Simulation summary

At the r2SCAN+rVV10 level, a polar tetragonal (P4mm) PbTiO3(001) slab between the (001) faces of two short-circuited platinum electrodes (25 cation planes thick, ending in PbO, fcc Pt strained to fit the film, abrupt single-domain model, planes counted from the interface that the polarization points away from) (remark: not checked against measurements) shows a mean cation Bader charge in cation plane 25 of 1.16 e.